Computed values

L12 PdCu3(111) surface, film thickness 8.4 Å by MACE-MPA-0 (machine-learned potential) => surface formation energy 1.3 J/m2
LaYTa2O8 (P2) by MACE-MPA-0 (machine-learned potential) => transverse sound velocity v_t of the polycrystalline aggregate 2.788 km s⁻¹, Debye temperature from elastic wave velocities 390.3 K
CoNiCdGe(110) surface (No. 99), film thickness 4.0 Å by PBEsol => average nearest-neighbor distance 2.474 Å, film thickness (nucleus to nucleus) 2.563 Å, minimum interatomic distance 2.380 Å
LaCuAl3 (I4mm) by PBEsol => mean atomic volume 19 Å³ per atom
In6PAs5 (No. 8) by r2SCAN => theoretical maximum bandgap in the neighbourhood of the Fermi energy 0.221 eV, theoretical E_gap (HOMO-LUMO) 0.221 eV
Ag2NiSn(100) surface (No. 129), film thickness 6.3 Å by PBEsol => surface formation energy 1.1 J/m2
Hf2TiGeO8 (No. 8), neutral hafnium vacancy defect (site 1 of 2), 36-atom supercell by PBEsol => cell spin magnetic moment 4 Bohr magnetons, maximum atom-resolved spin moment 0.399 Bohr magnetons
bromellite (beryllium oxide) by PBEsol => lattice constant a 2.696 Å, cell parameter along the c axis 4.377 Å; vs experimental value: a = 2.69, c = 4.37 Å (hexagonal)
Si4C3Ge (No. 38), indium incorporated on the silicon sublattice (next to 4 C), 1 out of 16 by PBEsol => lattice constant a 3.187 Å, lattice parameter b 6.730 Å, cell parameter along the c axis 9.592 Å, average distance from the impurity site to the 4 nearest atoms 2.267 Å, relative change in volume per atom 2.766 %
InGa5P3As3(10-10) surface (No. 157), film thickness 6.0 Å by PET-OMat-S (machine-learned potential) => surface formation energy 0.5 J/m2
CuSnO2 (P4mm), sheet, 3 layers by LDA+U (remark: doubtful) => D(E) averaged from about 0.2 eV below to about 0.2 eV above E_F 0.347 states/eV per atom
GaAlO3 (Cm) by PBEsol => lattice constant a 12.07 Å, lattice parameter b 2.983 Å, cell parameter along the c axis 5.722 Å